Calculated properties

* Ti3Au (I4/mmm), constrained to the Ti3Cu lattice: optB88-vdW (remark: doubtful) mean Fermi speed 1.913 10⁵ m/s
* Mn3Ni (Pm-3m): GAM (remark: doubtful) mean Fermi speed 2.494 10⁵ m/s, polycrystalline shear modulus in the Voigt-Reuss-Hill approximation 153.2 GPa, VRH-averaged elastic modulus E 381.1 GPa, second-order elastic constant C11 363.6 GPa, second-order elastic constant C12 190.4 GPa, second-order elastic constant C44 224.3 GPa
* L12 Ni3Ge, under biaxial strain of -4.5% in the (111) plane: DFT (LDA) mean Fermi speed 1.718 10⁵ m/s, E_strain 75.13 meV atom⁻¹, mean in-plane normal stress in the tension-positive convention -28.05 GPa
* B2 MnPd (Pm-3m), shear strain of +1.8% between the [110] and [001] directions: DFT-PBEsol (remark: not the ground state; doubtful) mean Fermi speed 4.889 10⁵ m/s